Within HSEsol, rhombohedral Y4PdZn2Al (space group R-3m, #166) is found to have a theoretical energy gap of 0.0 eV. Sc on the Cr site (12-fold site) in cubic Cr23C6 (space group Fm-3m, #225) (1 in 23) was studied in HSE06 hybrid DFT, where its DOS within ~0.4 eV of E_F equals 0.514 states/eV per atom. hexagonal HfPdNiAl (space group P63mc, #186) was studied in HSE06 hybrid DFT, where its theoretical energy gap equals 0.0 eV. The (101) surface of Rh5Zn4Si (space group P4/mmm) (5.8 Å film) was studied in PET-MAD-S 1.6 (machine-learned potential), where its surface energy σ equals 2.1 J/m2. a tetragonal Ga2GeSe(110) slab (space group I-42d, #122) (10.1 Å film) was studied in optB86b-vdW, where its CBM depth below vacuum equals 4.2 eV. Within r2SCAN+rVV10, Na15PbLi16S16 (space group I4mm) is found to have a maximum spin magnetic moment on a single atom of 0.312 μB. Mg substituting for In in Au2InAl3 (space group P-4m2) (1 in 4) was studied in vdW-DF3-opt2, where its substitution energy equals -0.6 eV. A neutral Pt vacancy defect (site 1 of 2) in monoclinic Ba8Pt3Pd2 (space group C2/m, #12) (26-atom cell, from the pure elements) was studied in PET-OMat-S (machine-learned potential), where its formation energy equals 1.1 eV. Within r2SCAN meta-GGA, a neutral Ni vacancy in Mg4RhNi (space group P4/mmm) (24-atom cell) is found to have a DOS within ~0.4 eV of E_F of 0.400 states/eV per atom. As measured, AgInO2 (R-3m) has a band gap of 1.92 eV (α, delafossite). delafossite AgInO2 (space group R-3m) was studied in HSE06 hybrid DFT, where its theoretical widest band gap in the vicinity of the Fermi level equals 1.630 eV and its theoretical ε(lowest unoccupied) − ε(highest occupied) equals 1.630 eV. tetragonal VSi2 (vanadium disilicide) (space group I4/mmm, #139) was studied in vdW-DF3-opt2, where its DOS within ~0.4 eV of E_F equals 0.433 states/eV per atom. Within MS1, a tetragonal Sn2GeSi(110) slab (space group I-42d, #122) (6.4 Å film, hydrogen-capped) is found to have a theoretical energy gap of 1.5 eV.